Calculated properties

RPBE//rev-vdW-DF2 gives H2O adsorbed on Ru(0001) precovered with 1.9 (EtCp) per nm² (1.59 nm² cell) (remark: the same calculation in rev-vdW-DF2 missed its lab check on clean surfaces; the clean surface's cell may differ in width) an adsorption energy difference from the bare surface (positive if weaker) of 0.34 eV.
r2SCAN+rVV10//rev-vdW-DF2 gives Mo((CH3)3CN)2(N(CH3)2)2 adsorbed on Mo(110) precovered with 3.4 N(CH3)2 per nm² (in-plane cell area 1.75 nm²) (remark: the same calculation in rev-vdW-DF2 missed its lab check on clean surfaces; it binds differently on the clean surface) an adsorption energy difference from the bare surface (positive if weaker) of 4.59 eV.